Relaxed structures from a DFT study of Ca on Sn's site in SnO2 (P42/mnm)

They can include metastable forms and reference structures, such as a clean host or a free molecule. Learned potentials proposed many of the starting structures, and made any amorphous part.

A periodic cell (CaO80Sn39, charge -2), relaxed in HSE06:
120
Lattice="9.5191 -4.7596 -6.4013 -4.7596 -9.5191 6.4013 -9.5191 4.7596 -6.4013" pbc="T T T"
O 0.98 -0.979 -11.031
O 1.508 -3.357 -9.577
O -1.482 -1.474 -9.593
O -3.363 1.496 -9.579
O -3.831 -5.659 -8.018
O -0.905 -3.821 -8.009
O 3.838 -3.843 -7.99
Sn -2.384 -2.38 -8.009
Sn 2.39 -2.373 -8.004
O -3.853 -0.923 -8.002
O 0.929 -0.924 -7.982
O -5.703 0.916 -7.997
O -3.188 -7.961 -6.405
O -1.402 -6.159 -6.405
O 3.306 -6.219 -6.405
Sn -4.757 -4.776 -6.405
Sn 4.781 -4.765 -6.405
Sn 0.021 -4.738 -6.405
O -3.303 -3.304 -6.405
O 1.474 -3.297 -6.404
O 6.223 -3.302 -6.404
O -6.217 -1.46 -6.405
O -1.468 -1.459 -6.405
Sn -4.771 0.005 -6.405
O -8.061 1.461 -6.405
O -3.314 1.458 -6.404
O -0.889 -8.587 -4.787
O 3.827 -8.598 -4.805
Sn -7.123 -7.155 -4.787
Sn 7.123 -7.155 -4.813
Sn -2.358 -7.123 -4.813
Sn 2.383 -7.139 -4.806
O -3.831 -5.659 -4.791
O 0.938 -5.68 -4.805
O 5.654 -5.691 -4.787
O -5.681 -3.832 -4.81
O -0.905 -3.821 -4.8
O 3.838 -3.843 -4.82
Sn -7.136 -2.38 -4.805
Sn -2.384 -2.38 -4.8
Sn 2.39 -2.373 -4.805
O -8.592 -0.927 -4.81
O -3.853 -0.923 -4.807
O 0.929 -0.924 -4.827
O -5.703 0.916 -4.812
Sn -7.15 2.396 -4.787
O -5.733 -8.54 -4.63
O -1.391 -11.015 -3.177
Sn -4.757 -9.519 -3.203
Sn 0.02 -9.532 -3.202
Sn 4.749 -9.521 -3.207
O 1.466 -8.06 -3.201
O 6.203 -8.071 -3.205
O -3.272 -8.045 -3.192
O -6.262 -6.162 -3.176
O -1.438 -6.208 -3.205
O 3.3 -6.218 -3.201
Sn -9.499 -4.772 -3.206
Sn -4.77 -4.762 -3.2
Sn 0.016 -4.757 -3.207
Sn 4.745 -4.747 -3.202
O 1.508 -3.357 -3.232
O -8.053 -3.301 -3.207
O -3.316 -3.311 -3.202
O -6.22 -1.458 -3.207
O -1.482 -1.474 -3.216
O -10.957 -1.448 -3.202
Sn -9.503 0.003 -3.2
Sn -4.774 0.013 -3.206
O -3.363 1.496 -3.23
O 0.979 -0.979 -1.778
Sn 2.396 -11.914 -1.62
O 0.95 -10.435 -1.596
O -5.683 -8.595 -1.581
O -0.901 -8.596 -1.601
O 3.838 -8.592 -1.598
Sn -7.144 -7.146 -1.603
Sn -2.37 -7.139 -1.608
Sn 2.383 -7.139 -1.602
O -8.592 -5.676 -1.588
O -3.849 -5.697 -1.608
O 0.928 -5.687 -1.597
O -0.923 -3.859 -1.617
O -10.408 -3.827 -1.621
O -5.692 -3.838 -1.603
Sn -11.877 -2.363 -1.595
Sn -7.136 -2.379 -1.601
Sn -2.396 -2.396 -1.595
Sn 2.369 -2.364 -1.62
O -8.581 -0.921 -1.603
O -3.865 -0.932 -1.621
O -1.44 -10.976 -0.003
O 3.308 -10.98 -0.003
Sn -4.757 -9.519 -0.003
Sn 0.017 -9.524 -0.003
O -3.286 -8.06 -0.003
O 1.463 -8.059 -0.003
O -10.976 -6.217 -0.003
O -6.227 -6.222 -0.003
O -1.451 -6.214 -0.003
Sn -9.535 -4.753 -0.003
Sn -4.775 -4.781 -0.003
Sn 0.003 -4.743 -0.003
O -3.351 -3.36 -0.003
O -8.06 -3.3 -0.003
O -1.566 -1.557 -0.003
O 0.95 -10.435 1.589
O -5.683 -8.595 1.574
O -0.901 -8.596 1.594
Sn -7.144 -7.146 1.597
Sn -2.37 -7.139 1.601
O -8.592 -5.676 1.582
O -3.849 -5.697 1.601
O -0.923 -3.859 1.61
O -1.391 -11.014 3.171
Sn -4.757 -9.519 3.197
O -3.272 -8.045 3.185
O -6.262 -6.162 3.169
O -5.733 -8.54 4.623
Ca -4.757 -9.519 6.398
